According to DFT (PBEsol), GaN (wurtzite), Mg content 8.33% and Ti content 8.33% of cation sites ((0001) monodomain film, in-plane biaxial strain 0%, a single quasi-random Ga$_{40}$Mg$_4$Ti$_4$N$_{48}$ configuration) (remark: not checked against measurements) has an elastic constant C$_{11}$ of 313 GPa, an elastic constant C$_{12}$ of 129 GPa, an elastic constant C$_{13}$ of 100 GPa, an elastic constant C$_{33}$ of 321 GPa and an elastic constant C$_{44}$ of 82 GPa.
According to HSE06 hybrid DFT, wurtzite Al$_{0.83}$Sc$_{0.17}$N doped with 16.7% Gd on the cation sites (σ = 0, monodomain, single SQS configuration, Al$_{32}$Sc$_8$Gd$_8$N$_{48}$) (remark: not checked against measurements) has an elastic constant C$_{11}$ of 271 GPa, an elastic constant C$_{12}$ of 138 GPa, an elastic constant C$_{13}$ of 123 GPa, an elastic constant C$_{33}$ of 230 GPa and an elastic constant C$_{44}$ of 86 GPa.
According to HSE06 hybrid DFT, polar orthorhombic (Pca21) Hf0.5Zr0.5O2 with Co on 9.38% of the cation sites and compensating vacancies on 4.69% of the O sites (stress-free, one quasi-random Zr15Hf14Co3O61 cell, single domain, axis 1 the long one and 3 along the polarization as counted from fluorite) (remark: not checked against measurements) has an elastic constant C$_{11}$ of 308 GPa, an elastic constant C$_{22}$ of 374 GPa, an elastic constant C$_{33}$ of 375 GPa, an elastic constant C$_{23}$ of 125 GPa, an elastic constant C$_{13}$ of 100 GPa and an elastic constant C$_{12}$ of 126 GPa.
According to DFT (PBEsol), polar orthorhombic (Pca21) ZrO2 with Al on 6.25% of the cation sites and compensating vacancies on 1.56% of the O sites, with the dopants filling adjacent cation planes in turn, normal to the polar phase's b axis (stress-free, Zr30Al2O63 cell, single domain, axis 1 the long one and 3 along the polarization as counted from fluorite) (remark: not checked against measurements) has an elastic constant C$_{11}$ of 304 GPa, an elastic constant C$_{22}$ of 367 GPa, an elastic constant C$_{33}$ of 368 GPa, an elastic constant C$_{23}$ of 124 GPa, an elastic constant C$_{13}$ of 96 GPa and an elastic constant C$_{12}$ of 126 GPa.
At the DFT (PBEsol) level, polar orthorhombic (Pca21) HfO2 with Al on 3.12% of the cation sites and V on 3.12% of the cation sites (stress-free, one quasi-random Hf30AlVO64 cell, single domain, axis 1 the long one and 3 along the polarization as counted from fluorite) (remark: not checked against measurements) shows an elastic constant C$_{11}$ of 319 GPa, an elastic constant C$_{22}$ of 375 GPa, an elastic constant C$_{33}$ of 379 GPa, an elastic constant C$_{23}$ of 124 GPa, an elastic constant C$_{13}$ of 98 GPa and an elastic constant C$_{12}$ of 122 GPa.
According to r2SCAN+rVV10, Pca21-phase ZrO$_2$ in which Ce fills adjacent cation planes normal to b in turn, on 6.25% of the cation sites (no applied stress, Zr$_{30}$Ce$_2$O$_{64}$ model cell, single-domain crystal, axis convention: 1 the longest axis, 3 parallel to P on the fluorite-referenced branch) (remark: not checked against measurements) has an elastic constant C$_{11}$ of 364 GPa, an elastic constant C$_{22}$ of 380 GPa, an elastic constant C$_{33}$ of 364 GPa, an elastic constant C$_{23}$ of 126 GPa, an elastic constant C$_{13}$ of 110 GPa and an elastic constant C$_{12}$ of 146 GPa.
At the DFT-LDA level, wurtzite Al0.67Sc0.33N with B on 16.7% of the cation sites ((0001) film at -3% biaxial strain, one quasi-random Al24Sc16B8N48 cell, single domain) (remark: not checked against measurements) shows an elastic constant C$_{11}$ of 290 GPa, an elastic constant C$_{12}$ of 169 GPa, an elastic constant C$_{13}$ of 142 GPa, an elastic constant C$_{33}$ of 257 GPa and an elastic constant C$_{44}$ of 73 GPa.
According to r2SCAN meta-GGA, polar orthorhombic (Pca21) Hf0.5Zr0.5O2 with Gd on 6.25% of the cation sites and Ta on 6.25% of the cation sites (stress-free, one quasi-random Hf14Zr14Gd2Ta2O64 cell, single domain, axis 1 the long one and 3 along the polarization as counted from fluorite) (remark: not checked against measurements) has an elastic constant C$_{11}$ of 350 GPa, an elastic constant C$_{22}$ of 392 GPa, an elastic constant C$_{33}$ of 381 GPa, an elastic constant C$_{23}$ of 128 GPa, an elastic constant C$_{13}$ of 104 GPa and an elastic constant C$_{12}$ of 135 GPa.
According to DFT (PBEsol), polar orthorhombic (Pca21) HfO2 with La on 6.25% of the cation sites and compensating vacancies on 1.56% of the O sites ((001) film at -1% biaxial strain, one quasi-random Hf30La2O63 cell, single domain, axis 1 the long one and 3 along the polarization as counted from fluorite) (remark: not checked against measurements) has an elastic constant C$_{11}$ of 387 GPa, an elastic constant C$_{22}$ of 366 GPa, an elastic constant C$_{33}$ of 379 GPa, an elastic constant C$_{23}$ of 133 GPa, an elastic constant C$_{13}$ of 126 GPa and an elastic constant C$_{12}$ of 160 GPa.
According to r2SCAN meta-GGA, AlN (wurtzite), Mg content 25% and Ta content 12.5% of cation sites ((0001) monodomain film, in-plane biaxial strain -1%, a single quasi-random Al$_{30}$Mg$_{12}$Ta$_6$N$_{48}$ configuration) (remark: not checked against measurements) has an elastic constant C$_{11}$ of 319 GPa, an elastic constant C$_{12}$ of 137 GPa, an elastic constant C$_{13}$ of 110 GPa, an elastic constant C$_{33}$ of 261 GPa and an elastic constant C$_{44}$ of 90 GPa.
According to HSE06 hybrid DFT, wurtzite Al0.75Sc0.25N with Si on 6.25% of the cation sites and compensating vacancies on 2.08% of the cation sites (stress-free, one quasi-random Al32Sc12Si3N48 cell, single domain) (remark: not checked against measurements) has an elastic constant C$_{11}$ of 326 GPa, an elastic constant C$_{12}$ of 144 GPa, an elastic constant C$_{13}$ of 119 GPa, an elastic constant C$_{33}$ of 240 GPa and an elastic constant C$_{44}$ of 102 GPa.
At the HSE06 hybrid DFT level, AlN (wurtzite), Zn content 6.25% and W content 2.08% of cation sites (σ = 0, monodomain, single SQS configuration, Al$_{44}$Zn$_3$WN$_{48}$) (remark: not checked against measurements) shows an elastic constant C$_{11}$ of 386 GPa, an elastic constant C$_{12}$ of 139 GPa, an elastic constant C$_{13}$ of 109 GPa, an elastic constant C$_{33}$ of 347 GPa and an elastic constant C$_{44}$ of 114 GPa.